First-principles data

AlN:P (P63mc, [P] = 1.3×10²¹ cm⁻³, 2.78% of N sites), periodic array of neutral dopants, at the undoped r2SCAN lattice, no spin-orbit coupling by HSE06 on r2SCAN geometries (remark: not checked against measurements; the valence band edge is ill-defined) => calculated mean energy of the second-lowest P p level in the gap (above the valence band edge) 0.69 eV, calculated bottom of the second-lowest P p level in the gap (above the valence band edge) 0.54 eV, calculated top of the second-lowest P p level in the gap (above the valence band edge) 0.85 eV, filling of the second-lowest P p level in the gap 100 %, share on P of the second-lowest P p level in the gap 37 %